First-principles data

According to rev-vdW-DF2, CH3CHCHC(a) → CH3CCHC(a) + H(a) on the Ru(10-15) facet (remark: this method missed its lab check) has an activation barrier from the adsorbed reactant of 0.25 eV.

At the rev-vdW-DF2 level, the reaction MoCpN(CO)2* → MoCp(CO)2* + N* on Mo(110) (remark: this method missed its lab check; the saddle has no imaginary mode on a rigid slab) shows an activation barrier from the adsorbed reactant of 0.93 eV.